* gaseous RuBr: r²SCAN-D4//PBE0-D3(BJ) (remark: spin-orbit coupling is treated only roughly) relative energy of the broken-symmetry doublet (quartet = 0) 60.4 kJ/mol
* gaseous ZrF2(NMe2)2, name: bis(dimethylamido)difluorozirconium: r²SCAN-D4//ωB97X-D3(BJ) (remark: not checked against measurements; the ion is at best metastable; a dipole-bound anion wouldn't show in this basis) electron affinity E(optimized neutral) − E(optimized anion) 0.00 eV
* N-doped Σ5 (210)[001] symmetric tilt grain boundary in fcc Ir, interstitial, 3.03 solute atoms per nm²: r2SCAN meta-GGA (remark: the solute changed the boundary's structure) shortest N–Ir interatomic distance 1.96 angstrom, Bader charge of the N solute -0.86 e, expansion normal to the boundary relative to the clean boundary 0.15 angstrom
* β-Si3N4(0001) with 6.0 NH2 and 6.0 NH per nm², surface N atom (bonded to H and Si, and to Ru of the adsorbate; accepting an H bond from N; 0.1 Å above the adsorbate-free surface's top heavy atom) beside the adsorbed product of the step N-H* + RuCp2 → N-Ru(C5H5)* + CpH, coverage 0.67 per nm²: PBEsol ΔSCF on r²SCAN+rVV10 geometries (remark: its lab check passed, but had no case like this; the product may have lower forms) E$_{B}$(N 1s) (adsorbate-free surface E$_{vac}$ = 0, calibrated to one experimental line) 400.87 eV, N 1s binding energy shift relative to the substrate peak 0.32 eV
* reaction C2H6* → 2 CH3* on Si-terminated ZrSi2(021) (axes c < a < b): harmonic transition-state theory on optB88-vdW//rev-vdW-DF2 (remark: the same calculation in rev-vdW-DF2 missed its lab check on barriers) decadic logarithm of the forward rate coefficient in s⁻¹ at 200 °C -9.8, decadic logarithm of the forward rate coefficient in s⁻¹ at 300 °C -5.9, decadic logarithm of the forward rate coefficient in s⁻¹ at 400 °C -3.2, log10 k$_{b}$ (s⁻¹ per site, unit coverages) at 300 °C -14.8, log10 of the reaction probability per gas-surface collision at 300 °C -17.6
* interstitial molecular O$_{2}$ in amorphous Ga$_{2}$O$_{3}$, at a site beside a void where it rests at charge 0 as a triplet O2 molecule, with O bonded to no metal, and O bonded to no metal: HISS (remark: a learned potential made the glass; not checked against measurements, and a related check on crystals missed; one site in one model) effective two-electron correlation energy (U_eff) -0.09 eV
* bare Si(100), with buckled dimers (p(2×2)), PCl3 adsorbed, 1.18 nm² cell: optB88-vdW//r²SCAN+rVV10 (remark: not checked against measurements) molecular adsorption energy, E(surface + molecule) − E(surface) − E(molecule) -0.97 eV
* aqueous Zr(OH)$_{3}$-OZr(OH)$_{3}$ + HF reaction (Zr–O cleavage, ZrO$_{2}$ cluster model), 3 further explicit waters, etchant at 1 mol/L, a path on which the metal first binds the new group: ωB97M-V/C-PCM//B3LYP-D4 (remark: this method missed its lab check; the change with temperature is unreliable; the metal has fewer neighbors than in many solids, so may react far more easily than its film; the metal may hold too few waters; ωB97M-V's barriers on metals are below measured ones; forms with a further bridge, which can be much lower, were left out) common logarithm of the transition-state theory (TST) rate per bond per second in 1 molar etchant at 80 °C 2.8
* GaN (space group P6$_{3}$mc), primary knock-on gallium atom, wurtzite structure, bonded to 4 N, 192-atom cell at 0 K, kicked about 3° off the line of one of its bonds, away from that neighbour, 67° from pointing at a bonded neighbour, 72° from the c axis, on a line that passes 1.3 Å from the Ga atom 4.3 Å ahead, one trajectory after a recoil of 24.8 eV: HSE06 on r²SCAN geometries (remark: not checked against measurements) max. PE over trajectory frames (perfect lattice taken as zero) 19.76 eV
* O⁻ formation from gas-phase TiOI⁻ by neutral loss of TiI: ωB97M-V//ωB97X-D3(BJ) (remark: not checked against measurements; unsure, as CCSD(T) disagrees) reaction energy for dissociation at 0 K 7.01 eV
* O vacancy near the SiO$_{2}$/polar-GaN interfaces, 2.7 Å into the amorphous SiO2 from interface 2, the N face, (000-1), of GaN against SiO2, at a site bonded to 2 Si: HSE06 hybrid DFT (remark: one site in one model; one charge is only metastable; not converged with the cell's size; this method missed its lab check; includes rebonding) vertical transition level relative to the valence band maximum of GaN, q = +1 → +2 0.45 eV, E$_{relax}$ after vertical transition (+1 → +2) 3.52 eV, mass-weighted structural difference between the equilibrium geometries in charge states +2 and +1 12.2 amu^½ Å
* Si• with Ge, O and Si back bonds near the interface of HfO$_{2}$/SiO$_{2}$ on Si$_{0.75}$Ge$_{0.25}$(001) coherently strained to Si, 0.6 Å into the Si0.75Ge0.25 from interface 1, the upper (001) face of Si0.75Ge0.25 against SiO2, total charge +1, reaction: Si-H + H on an anion → bare Si + H2: HSE06 hybrid DFT (remark: one path at one site in one model; this method missed its lab check) transition state energy (E$_{TS}$) with respect to the isolated neutral DB, gaseous H$_{2}$ and a hole at the Si$_{0.75}$Ge$_{0.25}$ valence band edge 0.06 eV, FS energy vs. bare neutral DB, H$_{2}$(g) and a hole at the Si$_{0.75}$Ge$_{0.25}$ VB edge -0.18 eV